crystal & symmetry & method & remark & energy of mixing ΔE$_{mix}$ (reference states: BaCu$_{3}$O$_{4}$ and SrCu$_{3}$O$_{4}$, both in space group Cmmm) [meV/atom] \\
\hline
orthorhombic ordered Ba$_{0.5}$Sr$_{0.5}$Cu$_{3}$O$_{4}$ & Immm & r2SCAN+D4 & doubtful: it includes the strain energy of another functional's geometry & 2.693 \\